The (010) surface of rhombohedral ordered Cd0.8Hg0.2Se0.4Te0.6 (R3m, No. 160) (6.7 Å film) was studied in HSEsol, where its electron affinity (EA) equals 3.83 eV.

A sheet of Mo4Se7S (R3m) (1 layer) was studied in r2SCAN+rVV10 (remark: doubtful), where its electron affinity (EA) equals 3.86 eV.